Calculated properties

In₃Ga₃N₂As₄ in Cm, neutral vacancy on the As sublattice (VAs) (site 3 of 3), periodic cell with 36 atoms by r2SCAN → average displacement of first-nearest-neighbor atoms away from the defect site -0.131 Å, largest atomic shift in the host crystal 0.559 Å
ScCu₂Si in Cmcm, neutral vacancy on the Si sublattice (VSi), periodic cell with 32 atoms by r2SCAN → average displacement of first-nearest-neighbor atoms away from the defect site -0.044 Å, largest atomic shift in the host crystal 0.165 Å